Simulation summary

Crystal, Symmetry, System, Method, Remark, Result
MgNZr3, #47, "-3.6% (100) biaxial strain, out-of-plane dimension fixed", PET-OMAD-S (machine-learned potential), -, total energy per atom referenced to zero strain 38.41 meV atom⁻¹; average in-plane stress (σxx + σyy)/2 (tensile > 0) -10.16 GPa
C3Ca3Se, #187, biaxially strained by +2% in the (0001) plane, r2SCAN meta-GGA, -, total energy per atom referenced to zero strain 7.624 meV atom⁻¹; average in-plane stress (σxx + σyy)/2 (tensile > 0) 3.183 GPa
wurtzite AsB, -, biaxially strained by +0.5% in the (10-10) plane, PET-OMat-S (machine-learned potential), -, total energy per atom referenced to zero strain 0.690 meV atom⁻¹; average in-plane stress (σxx + σyy)/2 (tensile > 0) 1.596 GPa
ordered Sc0.5In0.5N, #166, "+2.4% (0001) biaxial strain, out-of-plane dimension fixed", PET-OMAD-S (machine-learned potential), -, total energy per atom referenced to zero strain 18.59 meV atom⁻¹; average in-plane stress (σxx + σyy)/2 (tensile > 0) 10.17 GPa
HfTiZnIn, P4mm, "+2.4% biaxial strain in the (001) plane, other dimensions held", PET-OMAD-S (machine-learned potential), -, total energy per atom referenced to zero strain 14.03 meV atom⁻¹; average in-plane stress (σxx + σyy)/2 (tensile > 0) 4.951 GPa
HgMg2Se5Zn2, #160, uniaxially strained by +3% along [11-20], r2SCAN+SOC, -, total energy per atom referenced to zero strain 3.774 meV atom⁻¹; uniaxial stress (tension positive) 1.571 GPa
chalcopyrite P2SiZn, #122, biaxially strained by +0.5% in the (001) plane, r2SCAN meta-GGA, -, total energy per atom referenced to zero strain 0.409 meV atom⁻¹; average in-plane stress (σxx + σyy)/2 (tensile > 0) 0.742 GPa
Zn5S2Se2Te, R3m, +3% biaxial strain in the (10-10) plane, r2SCAN+D3(BJ), -, total energy per atom referenced to zero strain 14.87 meV atom⁻¹; average in-plane stress (σxx + σyy)/2 (tensile > 0) 3.488 GPa
baddeleyite-type NNbO, #14, biaxially strained by +1.5% in the (010) plane, r2SCAN meta-GGA, -, total energy per atom referenced to zero strain 6.789 meV atom⁻¹; average in-plane stress (σxx + σyy)/2 (tensile > 0) 6.672 GPa
BaMn2Sb2, #139, uniaxially strained by +2% along [100], MACE-MPA-0 (machine-learned potential), not the ground state, total energy per atom referenced to zero strain 1.734 meV atom⁻¹; uniaxial stress (tension positive) 1.073 GPa
AgAl2AuO4, #187, uniaxially strained by +2% along [0001], r2SCAN+D3(BJ), -, total energy per atom referenced to zero strain 6.137 meV atom⁻¹; uniaxial stress (tension positive) 9.293 GPa
ZnO, F-43m, +1.2% uniaxial strain along [001], PET-OMAD-S (machine-learned potential), -, total energy per atom referenced to zero strain 0.305 meV atom⁻¹; uniaxial stress (tension positive) 0.709 GPa
wurtzite CdS, -, "ε = -2.25% along [1-100], all other strain components zero", optB86b-vdW, -, total energy per atom referenced to zero strain 3.778 meV atom⁻¹; uniaxial stress (tension positive) -1.817 GPa
AlBP2, #160, uniaxially strained by +2% along [0001], GGA-PBEsol, -, total energy per atom referenced to zero strain 4.994 meV atom⁻¹; uniaxial stress (tension positive) 5.057 GPa
RhVZn, #129, biaxially strained by -2% in the (001) plane, optB88-vdW, -, total energy per atom referenced to zero strain 7.669 meV atom⁻¹; average in-plane stress (σxx + σyy)/2 (tensile > 0) -4.489 GPa
BaCu2GeS3Se, #1, biaxially strained by -2% in the (100) plane, r2SCAN+D3(BJ), -, total energy per atom referenced to zero strain 3.575 meV atom⁻¹; average in-plane stress (σxx + σyy)/2 (tensile > 0) -1.526 GPa
Cu4Zr2Se3S3, Cm, -1.5% biaxial strain in the (001) plane, PET-MAD-S 1.6 (machine-learned potential), -, total energy per atom referenced to zero strain 3.065 meV atom⁻¹; average in-plane stress (σxx + σyy)/2 (tensile > 0) -1.629 GPa
YAgSSe, Cmm2, "+2.25% uniaxial strain along [010], other dimensions held", GGA-PBEsol, -, total energy per atom referenced to zero strain 4.009 meV atom⁻¹; uniaxial stress (tension positive) 2.507 GPa
ScIr2Ga, Fm-3m, -2% biaxial strain in the (110) plane, SevenNet-l3i5 (machine-learned potential), -, total energy per atom referenced to zero strain 10.87 meV atom⁻¹; average in-plane stress (σxx + σyy)/2 (tensile > 0) -5.919 GPa
SSe2Y2, #71, biaxially strained by +3% in the (100) plane, GGA-PBEsol, -, total energy per atom referenced to zero strain 16.64 meV atom⁻¹; average in-plane stress (σxx + σyy)/2 (tensile > 0) 3.177 GPa
AsGa5PSb3, #160, uniaxially strained by +1.5% along [11-20], PBE0, -, total energy per atom referenced to zero strain 1.997 meV atom⁻¹; uniaxial stress (tension positive) 1.598 GPa
AuPS2, Pm, +2% biaxial strain in the (100) plane, PET-MAD-S 1.6+D3(BJ) (machine-learned potential), -, total energy per atom referenced to zero strain 5.036 meV atom⁻¹; average in-plane stress (σxx + σyy)/2 (tensile > 0) 1.820 GPa
Al4SSb4Zn, #160, +1.12% shear deformation between [0001] and [1-100], PET-OMat-S (machine-learned potential), -, total energy per atom referenced to zero strain 0.217 meV atom⁻¹; τ 0.238 GPa
rutile O2Pb, -, biaxially strained by -2.4% in the (100) plane, PET-OMAD-S (machine-learned potential), -, total energy per atom referenced to zero strain 7.427 meV atom⁻¹; average in-plane stress (σxx + σyy)/2 (tensile > 0) -3.758 GPa
Br4CaCl2Li2Mg, #1, uniaxially strained by -2% along [010], PET-MAD-S 1.6+D3(BJ) (machine-learned potential), -, total energy per atom referenced to zero strain 1.149 meV atom⁻¹; uniaxial stress (tension positive) -0.773 GPa
CdF6GaIn, #149, biaxially strained by +2.4% in the (0001) plane, PET-MAD-S 1.6 (machine-learned potential), -, total energy per atom referenced to zero strain 5.191 meV atom⁻¹; average in-plane stress (σxx + σyy)/2 (tensile > 0) 2.087 GPa
Ti7MnGe4, C2/m, -0.8% biaxial strain in the (001) plane, PET-OMAD-S (machine-learned potential), -, total energy per atom referenced to zero strain 2.069 meV atom⁻¹; average in-plane stress (σxx + σyy)/2 (tensile > 0) -2.746 GPa
PtSe3TaTe, #8, biaxially strained by -1.2% in the (100) plane, r2SCAN+D3(BJ), -, total energy per atom referenced to zero strain 2.769 meV atom⁻¹; average in-plane stress (σxx + σyy)/2 (tensile > 0) -1.567 GPa
ordered Sn0.125Si0.875, #115, biaxially strained by +2.4% in the (001) plane, GGA-PBEsol, -, total energy per atom referenced to zero strain 10.85 meV atom⁻¹; average in-plane stress (σxx + σyy)/2 (tensile > 0) 3.246 GPa
Co2Ga3Mn, #123, "-3.6% (110) biaxial strain, out-of-plane dimension fixed", PET-OMat-S (machine-learned potential), -, total energy per atom referenced to zero strain 36.33 meV atom⁻¹; average in-plane stress (σxx + σyy)/2 (tensile > 0) -14.22 GPa
ordered In0.75Al0.25P, #121, "-2.4% (100) biaxial strain, out-of-plane dimension fixed", PET-OMAD-S (machine-learned potential), -, total energy per atom referenced to zero strain 13.87 meV atom⁻¹; average in-plane stress (σxx + σyy)/2 (tensile > 0) -4.056 GPa
GaIn5S3Se3, #156, "+2.25% (0001) biaxial strain, out-of-plane dimension fixed", DFT-LDA, -, total energy per atom referenced to zero strain 8.505 meV atom⁻¹; average in-plane stress (σxx + σyy)/2 (tensile > 0) 2.221 GPa